- rhombohedral GeOs<sub>5</sub>Ti<sub>4</sub> (space group #166), (10-17)-oriented surface: r²SCAN γ<sub>surf</sub> 3.05 J/m^2
- SmBe2Si2 (space group I4/mmm), (103) surface: r²SCAN E<sub>vac</sub> − E<sub>F</sub> 4.01 eV
- monoclinic O<sub>12</sub>ScY<sub>7</sub> (space group #15): r²SCAN bulk modulus K 151 GPa
- orthorhombic AlMoSi (space group #43), (1 1 0)-oriented surface: r²SCAN γ<sub>surf</sub> 2.18 J/m^2